Computed values

(100)-oriented FeCo4Ni8 surface [C2/m], 3.9 Å thin film; DFT-r2SCAN; ⟨d_NN⟩: 2.346 Å; slab thickness between the outermost nuclei: 3.160 Å; shortest interatomic distance: 2.267 Å
(101)-oriented Hf3Zn2 surface [P4/mmm], 12.7 Å thin film; DFT-r2SCAN; ⟨d_NN⟩: 2.838 Å; slab thickness between the outermost nuclei: 12.44 Å; shortest interatomic distance: 2.764 Å
(110)-oriented Ti8Zn surface [I4/mmm], 12.2 Å thin film; DFT-r2SCAN; ⟨d_NN⟩: 2.777 Å; slab thickness between the outermost nuclei: 10.10 Å; shortest interatomic distance: 2.732 Å
(101)-oriented Y2CoAl4Ge2 surface [I4/mmm], 8.0 Å thin film; DFT-r2SCAN; ⟨d_NN⟩: 2.576 Å; slab thickness between the outermost nuclei: 7.177 Å; shortest interatomic distance: 2.339 Å
(10-10)-oriented CsMgI3 surface [P6_3/mmc], 14.1 Å thin film; DFT-HSE06; ⟨d_NN⟩: 3.128 Å; slab thickness between the outermost nuclei: 11.86 Å; shortest interatomic distance: 2.880 Å
Zr2Co3Si4 [Cmce], (110) surface, 4.8 Å film; DFT-r2SCAN; ⟨d_NN⟩: 2.326 Å; slab thickness between the outermost nuclei: 3.963 Å; shortest interatomic distance: 2.182 Å
(110)-oriented Al2SiTe surface [I-42d], 14.7 Å thin film; DFT-HSE06; ⟨d_NN⟩: 2.491 Å; slab thickness between the outermost nuclei: 13.36 Å; shortest interatomic distance: 2.384 Å
TiS2 [R3m], sheet, 5 layers; r2SCAN+D3(BJ); ⟨d_NN⟩: 2.435 Å; thickness between the outermost atoms: 27.05 Å; average interlayer distance d: 6.013 Å